At the r²SCAN level, Zr3Cu2Zn (Fd-3m) shows a superconducting pairing gap of 1.2 meV, a superconducting gap spread of 35 %, a London penetration depth λ<sub>L</sub> of 120 nm, a superconducting coherence length of 18 nm, an electronic specific heat coefficient γ including electron-phonon enhancement of 25 mJ/(K² mol of formula units) and a spin-summed Fermi-level DOS of 0.87 per eV per atom. According to r2SCAN + SOC, mobile holes (h⁺) in LuBiO<sub>4</sub> (No. 13) (remark: The undoped crystal's own electrons and holes change the coefficient by 10 μV/K or more up to 10¹⁹ per cm³ at 900 K, and the second set's often at heavier doping and lower temperature too. Those values, of which some even have their sign reversed, hang on the gap, and on giving electrons and holes the same relaxation time. r2SCAN usually makes a gap too narrow. HSE06 gives these bands a gap of 2.06 eV) has a 900 K Seebeck coefficient when doped to 1e+18 carriers per cubic centimeter of -221 uV/K, a 900 K Seebeck coefficient when doped to 1e+19 carriers per cubic centimeter of 590 uV/K, a 900 K Seebeck coefficient when doped to 1e+20 carriers per cubic centimeter of 454 uV/K and a 900 K Seebeck coefficient when doped to 1e+21 carriers per cubic centimeter of 259 uV/K. According to r2SCAN + SOC, mobile holes (h⁺) in LaHBr<sub>2</sub> (No. 194) has a 900 K Seebeck coefficient when doped to 1e+18 carriers per cubic centimeter of 793 uV/K, a 900 K Seebeck coefficient when doped to 1e+19 carriers per cubic centimeter of 594 uV/K, a 900 K Seebeck coefficient when doped to 1e+20 carriers per cubic centimeter of 396 uV/K and a 900 K Seebeck coefficient when doped to 1e+21 carriers per cubic centimeter of 194 uV/K. At the r2SCAN+rVV10 level, Ge<sub>2</sub>Se<sub>3</sub> (No. 166) (at 300 K) shows a frequency ω at which the normalized cumulative κ<sub>L</sub> reaches 50% of 53 cm^-1 and a frequency ω at which the normalized cumulative κ<sub>L</sub> reaches 90% of 116 cm^-1. At the r²SCAN level, Gd<sub>4</sub>Zr<sub>3</sub>O<sub>12</sub> (No. 1) shows a per-axis rms displacement of Gd atoms from equilibrium at 0 K of 0.030 Å, a per-axis rms displacement of Zr atoms from equilibrium at 0 K of 0.033 Å and a per-axis rms displacement of O atoms from equilibrium at 0 K of 0.055 Å. At the r²SCAN level, LiGeTaO<sub>5</sub> (No. 14) shows a u<sub>rms</sub>(Ta) along a at 298 K of 0.061 Å, a root mean square displacement (RMSD) of Ta along the crystallographic b axis at 298 K of 0.066 Å, a root-mean-square displacement of tantalum along the c axis at 298 K of 0.061 Å, a u<sub>rms</sub>(O) along a at 298 K of 0.096 Å, a root mean square displacement (RMSD) of O along the crystallographic b axis at 298 K of 0.083 Å and a root-mean-square displacement of oxygen along the c axis at 298 K of 0.095 Å. At the r2SCAN + SOC level, mobile holes (h⁺) in TmNiSb (No. 216) (remark: The undoped crystal's own electrons and holes change the coefficient by 10 μV/K or more up to 10¹⁹ per cm³ at 600 K and up to 10²⁰ at 900 K, and the second set's often at heavier doping and lower temperature too. Those values hang on the gap, and on giving electrons and holes the same relaxation time. In the DFT code and without spin-orbit coupling, HSE06 gives these bands a gap of 0.41 eV) shows a 900 K Seebeck coefficient when doped to 1e+18 carriers per cubic centimeter of 38 uV/K, a 900 K Seebeck coefficient when doped to 1e+19 carriers per cubic centimeter of 96 uV/K, a 900 K Seebeck coefficient when doped to 1e+20 carriers per cubic centimeter of 216 uV/K and a 900 K Seebeck coefficient when doped to 1e+21 carriers per cubic centimeter of 90 uV/K. At the r²SCAN level, Co3N (P6322) (at 300 K) shows a 100 × F<sub>cubic</sub>/F<sub>harmonic</sub> at classical thermal displacements of 23, a 4ph percentage of the scattering rate of heat-carrying modes of 13 and a percentage contribution of tunneling to thermal conductivity of 1. At the HSE06 + SOC level, holes in Zn2(AsO4)(OH) (P-1) shows a 300 K Seebeck coefficient when doped to 1e+18 carriers per cubic centimeter of 726 uV/K, a 300 K Seebeck coefficient when doped to 1e+19 carriers per cubic centimeter of 527 uV/K, a 300 K Seebeck coefficient when doped to 1e+20 carriers per cubic centimeter of 330 uV/K and a 300 K Seebeck coefficient when doped to 1e+21 carriers per cubic centimeter of 143 uV/K. According to r²SCAN, tetragonal BaC2 (I4/mmm) has a max. polar LO freq. of 309 cm^-1. According to r2SCAN and r2SCAN+rVV10, AgInGa4Te8 (C2) has a max. polar LO freq. of 232 cm^-1. At the r²SCAN level, YO2 (P-1) (remark: without LO-TO splitting) shows a top zone-centre optical mode of 1161 cm^-1.